Calculated properties

r²SCAN predicts that tetragonal VN (I4/mmm, tetragonal) has a maximum local magnetic moment of 1.05 Bohr magnetons, a μ_0M of 0.00 T, an absolute spin polarisation at the Fermi level of 0.00 % and an energetic preference for ferromagnetism over the lowest-lying alternative ordering of -94 meV per magnetic atom.

r²SCAN with the coupling to phonons gives orthorhombic ZnAg2Ba6 (Fmmm, orthorhombic) a r2SCAN electronic specific heat coefficient γ, including any spin-orbit correction of 27.79 mJ/(mol K²).

B3LYP gives cubic TaIn3Se4 (I-43m, cubic) (remark: without LO-TO splitting) a highest optical phonon frequency at Γ of 269 cm-1.

Experiment gives AgAlTe2 (chalcopyrite, I-42d) a band gap of 2.27 eV (direct). HSE06 gives AgAlTe2 (P-4m2) a calculated band-gap energy of 1.48 eV.

r²SCAN with the gap of HSE06, with independent particles gives rhombohedral Ta4Ca3O12F2 (R-3m, rhombohedral) an optical constant k of the film at 365 nm of 0.00 and a refractive index n of the film at 365 nm of 2.09.

r²SCAN gives trigonal AlGeAs (P3m1, trigonal) a net spin moment of 0.00 Bohr magnetons per atom.

HSE06 predicts that monoclinic Cr2Ca3O8 (C2/c, monoclinic) (remark: the magnetic order is undecided) has an energetic preference for ferromagnetism over the lowest-lying alternative ordering of -1 meV per magnetic atom.

SCAN predicts that orthorhombic SnBi2S4 (Pnma, orthorhombic) has a mean atomic volume of 25.9 Å³/atom.

r²SCAN gives the (0 0 1) tetragonal Hg6Pr surface (P4/mmm, tetragonal) a surface energy γ of 0.46 J/m².

r²SCAN gives the (1 0 0) tetragonal Cu4TlRbCs2Ge4Se12 surface (P4cc, tetragonal) a surface energy γ of 0.14 J/m².

r²SCAN gives monoclinic Zn3Cu11GeS15 (Cm, monoclinic) a minimum plasma energy over polarizations of 1.36 eV, a median-to-maximum ratio of the plasma frequencies along the three principal axes of 0.99, an integrated solar absorptance A_sol of an optically flat surface of 45 %, a visible light transmittance of a film 200 nm thick of 22 %, a Q_LSP (−ε′/ε″) at 555 nm of 0.00 and a reflectance at 555 nm of 4 %.

Boltzmann equation in PET-MAD, on a structure that the potential relaxed and DFT didn't gives Li3HSe (Pm-3m) (temperature: 300, grain: 20) a MLIP-predicted mean relative line width of the phonon modes at 300 K from the Peierls-Boltzmann equation of 14.68 %.

r²SCAN+rVV10 gives AgInSiSe4 (I-4) a volumetric mass density of 5.30 g/cm³, a decomposition energy (negative if stable) of -3 meV per atom and an E_coh per atom of 3.58 eV atom⁻¹.

Boltzmann equation in r²SCAN+U gives monoclinic TaCrO4 (P2/m, monoclinic) (temperature: 300) an average frequency-normalised phonon broadening at 300 K at the r2SCAN+U level of 1.7 % and a wave-like tunneling fraction of the lattice thermal conductivity at 300 K from the Boltzmann transport equation with r2SCAN+U of 4.00 %.

r²SCAN+rVV10 gives the (1 1 1) cubic TlRbCsAsTe3 surface (P213, cubic) a surface energy γ of 0.33 J/m².

r²SCAN+rVV10 predicts that cubic InHf3C (Pm-3m, cubic) has a calculated band-gap energy of 0.00 eV.